Simulation summary

Within LDA, Pb4HgO5 [I4/m] (remark: doubtful: it includes the strain energy of another functional's geometry) is found to have a ΔHf of -1.1 eV per atom.

Hf3Zr3PtPd [R3] was studied in LDA, where its mean atomic volume equals 19 A^3/atom.

trigonal Cd2Mg4S3Se3 [P3m1] was studied in PBEsol (remark: without LO-TO splitting), where its highest phonon wavenumber at q = 0 (without LO–TO splitting) equals 373 cm-1.

monoclinic WMoP2As2 [Cm] (ε_biax = +0.75% in the (010) plane) was studied in PBEsol, where its near-Fermi-level density of states (DOS, window half-width ≈ 0.2 eV) equals 0.176 states/eV per atom, its strain energy per atom equals 1.917 meV per atom and its ⟨σ∥⟩ (tension positive) equals 2.733 GPa.

Within PBEsol, Ba2SrAg3In9 [Fmm2] is found to have a ΔHf of -0.4 eV per atom.

rhombohedral Ge3Sc2Se3Te3 [R3m] (ε_biax = +3.6% in the (0001) plane) was studied in LDA, where its near-Fermi-level density of states (DOS, window half-width ≈ 0.4 eV) equals 0.296 states/eV per atom.

La4NbZrO10 [Amm2] was studied in rSCAN, where its near-Fermi-level density of states (DOS, window half-width ≈ 0.4 eV) equals 0.384 states/eV per atom.

FeIr2Zn [R-3m] (spins tetrahedral) was studied in r2SCAN, where its magnetic moment per atom equals 0.0 Bohr magnetons per atom.

monoclinic C4H7I2NS2 [Cc] (uniaxial strain ε = +2.4% along [010]) was studied in PBEsol, where its lowest zone-centre optic mode frequency (negative when imaginary) equals 20.29 cm-1, its average high-frequency dielectric constant equals 3.858 and its directionally averaged long-wavelength refractive index equals 1.964.

Within PBEsol, orthorhombic AgHgSI [Pmma] (ε_biax = +0.8% in the (001) plane) (remark: doubtful: it relaxed to a cell whose proportions differ from the given one's by over 8%) is found to have an average electron effective mass of 0.29 m_0.

Within PBEsol, β-CuCNS [R3m] is found to have a Voigt–Reuss–Hill shear modulus of 17.04 GPa, a Young's modulus E in the Hill approximation of 46.50 GPa, a second-order elastic constant C11 of 61.74 GPa, a second-order elastic constant C12 of 36.26 GPa and a second-order elastic constant C13 of 40.42 GPa.

Within N12, tetragonal K2MnCl4Br2 [I4/mmm] is found to have a magnetic moment per atom of 0.3 Bohr magnetons per atom.

Ga2Te5 [I4/m] (+2% uniaxial strain along [100]) was studied in r2SCAN (remark: doubtful), where its average electron effective mass equals 0.21 m_0.

Ba2AsBr [R-3m] was studied in PBEsol+D3(BJ), where its second-order elastic constant C33 equals 42.04 GPa, its second-order elastic constant C44 equals 28.68 GPa, its Poisson's ratio (Hill) equals 0.277, its isotropic aggregate VP equals 3.502 km s⁻¹, its speed of sound (shear waves, polycrystal) equals 1.946 km s⁻¹ and its ΘD (elastic) equals 197.0 K.

Within r2SCAN, orthorhombic AlMo5W3 [Imm2] is found to have a mean atomic volume of 16 A^3/atom.

tetragonal Sc2RePt3Si4 [P-4m2] was studied in PBEsol, where its ΔHf equals -0.9 eV per atom.